Compound  System  Method  Remark  Ionic contribution to the polarization based on formal charges [μC/cm²]
Ruddlesden-Popper Sr3Ti2O7 with 1 Ca for Sr in 2 formula units  stress-free, space group P1, the ideal Ruddlesden-Popper cell's axes a ≤ b  r²SCAN+rVV10  not checked against measurements; the cell is polar, so this may be a frozen ferroelectric's response; includes local shifts around the defects  4.7